DFT results

r2SCAN meta-GGA gives an O atom (bonded to 3 In and 1 Zn; 3.58 Å from the defect) at interstitial H (charge -1; as a hydroxyl; nearest metals In at 2.6 Å, In at 2.7 Å, In at 2.7 Å, In at 2.8 Å and In at 2.9 Å) in a-In–Ga–Zn–O with cation ratio In:Ga:Zn = 10:1:1 (remark: not checked against measurements; a learned potential made the glass; it may ionize in a larger cell; metals trap two of the electrons, and in HSE06 such forms are almost never as stable as charge +1; without the cell's charged background, about 0.2 eV higher per unit of positive charge; with the core hole its sign may differ) an initial-state O 1s core-level binding energy shift relative to the O average in the defect-free film of -0.15 eV and an initial-state contribution to the O 1s binding energy shift, referenced to the same atom with no defect present of 0.09 eV.
r2SCAN-D4//ωB97X-D3(BJ) gives the gas-phase electron-impact dissociative ionization e + MoOBr → MoBr⁺ + O + 2e (remark: not checked against measurements) a 0 K thermochemical threshold energy of 14.48 eV.
r2SCAN ΔSCF gives a Pt-for-Al substitution in alpha-aluminium oxide [R-3c, No. 167] (charge +1, atom: Al with 6 O at 1.82 to 2.06 Å, 2.7 Å from the defect) (remark: such values missed their lab check, which had only other elements) a change in aluminum 2p binding energy from its perfect-crystal value of 0.77 eV, an Al 2p initial-state CLS vs. defect-free bulk of 0.82 eV and a final-state contribution to the Al 2p core-level shift relative to the perfect crystal of -0.05 eV.
a collision-limit estimate on PBE0-D3(BJ) gives the gas-phase reaction Si(NMe2)3(OH) → Si(NMe2)3 + OH (remark: not checked against measurements) an upper-bound log10 k(p→∞) at 200 °C, with k in s⁻¹ of -40.1, an upper-bound log10 k(p→∞) at 300 °C, with k in s⁻¹ of -29.9 and an upper-bound log10 k(p→∞) at 400 °C, with k in s⁻¹ of -22.7.